Calculations on Sb4Se3 (R-3m, rhombohedral) with rev-vdW-DF2 yield an elastic stiffness coefficient c44 of 28.79 GPa and a Hill-averaged Poisson ratio of 0.263. Calculations on Sr2AuO2Cl (R-3m) with PET-OMAD-S (machine-learned potential) yield an elastic stiffness coefficient c44 of 13.08 GPa, a Hill-averaged Poisson ratio of 0.358, an isotropic aggregate VP of 3.655 km s⁻¹, a polycrystalline transverse sound velocity of 1.718 km s⁻¹ and a Debye temperature from elastic wave velocities of 206.6 K. With PET-OMAD-S (machine-learned potential), we obtain for CaHfPt2Al (I-4m2, tetragonal) an elastic stiffness coefficient c44 of 25.34 GPa and a Hill-averaged Poisson ratio of 0.394. Calculations on SrRuTeO6 (P312, trigonal) with PBEsol yield an elastic stiffness coefficient c44 of 40.93 GPa, a maximum site-projected spin moment of 1.232 Bohr magnetons, a Hill-averaged Poisson ratio of 0.307, an isotropic aggregate VP of 5.441 km s⁻¹, a polycrystalline transverse sound velocity of 2.873 km s⁻¹ and a Debye temperature from elastic wave velocities of 395.9 K. With PET-OMat-S (machine-learned potential), we obtain for RuNiSn4 (R-3m, rhombohedral) an elastic stiffness coefficient c44 of 38.32 GPa, a Hill-averaged Poisson ratio of 0.328, an isotropic aggregate VP of 3.912 km s⁻¹, a polycrystalline transverse sound velocity of 1.978 km s⁻¹ and a Debye temperature from elastic wave velocities of 238.3 K. Calculations on CaTaO3 (R3c, rhombohedral) with MACE-MPA-0 (machine-learned potential) yield an elastic stiffness coefficient c44 of 74.65 GPa, a Hill-averaged Poisson ratio of 0.361, an isotropic aggregate VP of 5.899 km s⁻¹, a polycrystalline transverse sound velocity of 2.752 km s⁻¹ and a Debye temperature from elastic wave velocities of 395.8 K. Calculations on RuCd2 (I4/mcm) with PET-OMat-S (machine-learned potential) yield an elastic stiffness coefficient c44 of 24.40 GPa, a highest phonon frequency at q = 0 for the cell used in the calculation of 254.5 cm^-1 and a Hill-averaged Poisson ratio of 0.369. Calculations on tetragonal LaVO4 (I4_1/amd, tetragonal) with PBEsol yield an elastic stiffness coefficient c44 of 34.35 GPa, a Hill-averaged Poisson ratio of 0.364, an isotropic aggregate VP of 5.878 km s⁻¹, a polycrystalline transverse sound velocity of 2.720 km s⁻¹ and a Debye temperature from elastic wave velocities of 370.5 K.